Calculated properties

Task: estimate the r2SCANh result for YbHf$_{3}$O$_{7}$ (Cmcm, No. 63).
Answer: atomic volume 12.4 Å³ per atom

Task: estimate the DFT-PBE result for Ce$_{2}$Ni$_{2}$Cd (P4/mbm, No. 127).
Answer: magnetization M 0.00 μB per atom

Task: estimate the DFT-PBE result for LaTe (Pm-3m, No. 221).
Answer: largest local moment 0.25 Bohr magnetons, saturation magnetisation μ_0M_s 0.09 T, unsigned degree of spin polarisation at E$_{F}$ 9 % and min(E$_{non}$-FM) − E$_{FM}$ 15 meV per magnetic atom

Task: estimate the DFT (r2SCAN) result for Mn$_{4}$RuB$_{2}$P (I4/mcm, No. 140).
Answer: density ρ 7.26 g/cc, E$_{compound}$ − E$_{competing}$ phases 62 meV per atom, crystal binding energy relative to isolated atoms 4.80 eV/atom and D(E$_{F}$) 0.33 per eV per atom